Computed values

According to ωB97X-D3(BJ), the transition state of the gas-phase ligand exchange Rh(hfac)(CO)2 + Zn(C2H5)2 → Rh(C2H5)(CO)2 + Zn(C2H5)(hfac) (singlet path; hfac: hexafluoroacetylacetonate) has a forming Zn–O bond length of 3.31 angstrom and a Mayer's bond order for the nascent zinc-oxygen bond of 0.00.